Cs2AgHgF6 in P42/mnm, tetragonal by r²SCAN => magnetic moment per atom 0.00 Bohr magnetons per atom
ScSbO4 in Cmmm, orthorhombic by PBE => ρ 5.21 g/cm^3, atomisation energy per atom 5.50 eV per atom
TiBe2 in P6/mmm by PBE => magnetic moment per atom 0.00 Bohr magnetons per atom
CsGeBi in P63mc, hexagonal by HSE06 => computed E_g^dir 0.31 eV